Computed values

rhombohedral Y2CaP in R-3m, #166; DFT-HSE06 (remark: doubtful: it includes the strain energy of another functional's geometry); enthalpy of formation: -0.87 eV per atom
monoclinic SbNS2F6 in C2/m, #12, at 3 GPa; PET-OMat-S+D3(BJ) (machine-learned potential); frequency of the lowest Γ-point optical mode (negative values denote imaginary frequencies): 63.74 cm^-1
rock-salt BaTe in Fm-3m, #225, -1.5% biaxial strain in the (001) plane; RS-DDH; calculated minimum direct band gap: 2.866 eV
TiPt6Pd in P4/mmm, at 15 GPa; EAM (force field); volume per atom: 14.4 A^3/atom
orthorhombic TiHf4Sc in Amm2, #38; DFT-PBEsol; density of states within about 0.4 eV of the Fermi energy: 0.928 states/eV per atom; G_VRH: 57.01 GPa; E_VRH: 144.3 GPa; highest zone-center phonon frequency of the computed cell: 227.8 cm^-1; energy relative to the composition-weighted average of ScTi5 and ScHf5 in their P-62m forms: 15.47 meV atom⁻¹; ν_VRH: 0.266
Cd6ZnSe7 in R3m, on the lattice of Cd6ZnS7; DFT-r2SCAN; mean nearest-neighbour (NN) spacing: 2.501 Å; ⟨dNN⟩ (Se site, 4-fold coordination): 2.518 Å
orthorhombic RuO2 in Pnnm, #58, on the lattice of RuN2; MACE-MPA-0 (machine-learned potential); highest zone-center phonon frequency of the computed cell: 739.3 cm^-1
trigonal VNb3P4 in P3m1, #156; DFT-HSE06; density of states within about 0.2 eV of the Fermi energy: 0.471 states/eV per atom; G_VRH: 104.5 GPa; E_VRH: 265.0 GPa; elastic stiffness c11: 285.8 GPa; elastic stiffness c12: 112.2 GPa; elastic stiffness c13: 157.8 GPa